Computed values

DFT-r2SCAN gives SnIr2B (P-62m, hexagonal) a formation energy from the elements of -0.25 eV/atom.
PBE0 predicts that VBeLiO4 (I-4, tetragonal) has a formation energy from the elements of -2.55 eV/atom.
r²SCAN+D4 predicts that GaGe2Si15Te2 (P-3m1, trigonal) has a formation energy from the elements of -0.03 eV/atom.
DFT-r2SCAN gives ZrSiSb (P4/nmm, tetragonal) a formation energy from the elements of -0.63 eV/atom.
DFT-r2SCAN gives BaCu2O4 (I41/a) a formation energy from the elements of -1.40 eV/atom.
r²SCAN+rVV10 gives PbAu2Ca6Cs2Sb3 (P4mm, tetragonal) a formation energy from the elements of -0.88 eV/atom.
DFT-r2SCAN gives In5Ac2Ba8SbO20 (Pmmm, orthorhombic) a formation energy from the elements of -2.54 eV/atom.
DFT-r2SCAN gives Ba8Ti4O17 (P1, triclinic) a formation energy from the elements of -3.16 eV/atom.
DFT-r2SCAN gives GeB4O7 (P-1, triclinic) a formation energy from the elements of -2.29 eV/atom.
DFT-HSE06 gives Th2GeSi3 (Imm2, orthorhombic) a formation energy from the elements of -0.60 eV/atom.
r²SCAN+rVV10 gives ScAcS3 (Pnma, orthorhombic) a formation energy from the elements of -2.45 eV/atom.
DFT-r2SCAN predicts that Cu29Se16 (P1, triclinic) has a formation energy from the elements of -0.14 eV/atom.